First-principles data

HSE06 predicts that 2H-molybdenum(IV) selenide has a theoretical least direct gap of 1.82 eV and a theoretical band gap with spin-orbit coupling of 1.37 eV. Measurements on MoSe2 (P63/mmc) find a smallest direct gap of 1.42 eV (bulk) and a band gap of 1.1 eV (n-type).
HSE06 gives BaPbTi2O6 (space group Amm2, #38) a theoretical least direct gap of 3.94 eV and a theoretical band gap with spin-orbit coupling of 3.67 eV.
HSE06 gives NaPrS2 (space group P4/mmm, #123) (remark: 4f levels left out) a theoretical least direct gap of 1.13 eV.
HSE06 predicts that TlGaGeSiO6 (space group I4_1/a, #88) has a theoretical least direct gap of 5.50 eV.
HSE06 gives In3Sn(PF6)3Cl2 (space group P1, #1) a theoretical least direct gap of 4.52 eV.
r2SCAN gives K5Fe8S10 (space group I4/m) a theoretical least direct gap of 0.32 eV.
HSE06 gives Be5Si2N6 (space group P2_12_12, #18) a theoretical least direct gap of 4.49 eV, a density of 3.13 g/cm³ and an energy above competing phases of 47 meV/atom.
HSE06 predicts that ZrTeSe2 (space group Pm, #6) has a theoretical least direct gap of 0.95 eV and a theoretical band gap with spin-orbit coupling of 0.66 eV.